Crystal  Symmetry  Method  Result
MnInCl2F  P4/mmm  r2SCAN+U  number of electrons in occupied 3p states per Cl atom 5.5; band center ε_3p − E_VBM of occupied Cl states -3.30 eV; number of electrons in occupied 2p states per F atom 5.7; band center ε_2p − E_VBM of occupied F states -4.57 eV
lanthanum palladium germanide La5PdGe2  Pbam, No. 55  r2SCAN  number of electrons in occupied 4s states per Ge atom 1.4; occupied Ge 4s band centre relative to E_F -7.78 eV; number of electrons in occupied 4p states per Ge atom 3.0; occupied Ge 4p band centre relative to E_F -1.60 eV
P4O9  R-3c, No. 167  r2SCAN+rVV10  number of electrons in occupied 3p states per P atom 1.3; band center ε_3p − E_VBM of occupied P states -5.69 eV; number of electrons in occupied 2p states per O atom 4.9; band center ε_2p − E_VBM of occupied O states -3.77 eV
sodium bismuth indium iodide Na2BiInI6  R3, No. 146  r2SCAN+rVV10  number of electrons in occupied 5p states per I atom 5.4; band center ε_5p − E_VBM of occupied I states -2.32 eV
radium uranium bromide RaUBr6  Cc, No. 9  r2SCAN+rVV10  number of electrons in occupied 6d states per U atom 2.2; number of electrons in occupied 5f states per U atom 2.9; band center ε_5f − E_VBM of occupied U states -0.74 eV; number of electrons in occupied 4p states per Br atom 5.4; band center ε_4p − E_VBM of occupied Br states -2.54 eV
C8H8CdN4S2  C2/c, No. 15  r2SCAN+rVV10  number of electrons in occupied 1s states per H atom 0.6; band center ε_1s − E_VBM of occupied H states -6.62 eV; number of electrons in occupied 3p states per S atom 4.4; band center ε_3p − E_VBM of occupied S states -2.47 eV
niobium vanadium germanide NbVGe4  C2/m, No. 12  r2SCAN  number of electrons in occupied 4d states per Nb atom 4.5; occupied Nb 4d band centre relative to E_F -2.19 eV; number of electrons in occupied 3d states per V atom 4.0; occupied V 3d band centre relative to E_F -1.32 eV; number of electrons in occupied 4s states per Ge atom 1.4; occupied Ge 4s band centre relative to E_F -8.21 eV
Ba2RhAg  P21/m  r2SCAN  number of electrons in occupied 5p states per Ba atom 6.0; occupied Ba 5p band centre relative to E_F -13.75 eV; number of electrons in occupied 4d states per Rh atom 9.0; occupied Rh 4d band centre relative to E_F -1.23 eV; number of electrons in occupied 4d states per Ag atom 9.9; occupied Ag 4d band centre relative to E_F -4.82 eV
BaSrVF6  P-31c  r2SCAN+U  number of electrons in occupied 5p states per Ba atom 5.9; band center ε_5p − E_VBM of occupied Ba states -13.31 eV; number of electrons in occupied 3d states per V atom 3.4; band center ε_3d − E_VBM of occupied V states -0.76 eV; number of electrons in occupied 2p states per F atom 5.7; band center ε_2p − E_VBM of occupied F states -5.92 eV
C12H12N2O2  C2/c, No. 15  r2SCAN+rVV10  number of electrons in occupied 2p states per C atom 2.8; band center ε_2p − E_VBM of occupied C states -5.13 eV; number of electrons in occupied 1s states per H atom 0.7; band center ε_1s − E_VBM of occupied H states -5.60 eV; number of electrons in occupied 2p states per O atom 4.5; band center ε_2p − E_VBM of occupied O states -2.50 eV
sodium actinium plutonium sulfide Na4Ac3PuS8  R-3m, No. 166  r2SCAN+rVV10  number of electrons in occupied 6d states per Ac atom 1.8; number of electrons in occupied 5f states per Ac atom 0.5; band center ε_5f − E_VBM of occupied Ac states -2.99 eV; number of electrons in occupied 6d states per Pu atom 2.0; number of electrons in occupied 5f states per Pu atom 5.3; band center ε_5f − E_VBM of occupied Pu states -0.59 eV
iron vanadium selenide Fe2VSe4  C2/m, No. 12  r2SCAN  number of electrons in occupied 3d states per Fe atom 6.4; occupied Fe 3d band centre relative to E_F -3.77 eV; number of electrons in occupied 3d states per V atom 3.8; occupied V 3d band centre relative to E_F -1.89 eV; number of electrons in occupied 4p states per Se atom 4.6; occupied Se 4p band centre relative to E_F -3.48 eV